DFT results

Crystal	Space group	System	Functional	Theoretical energy gap [eV]
GeSi₃	Pmmn	(001) facet, H-terminated 10.9 Å slab	r2SCAN	1.39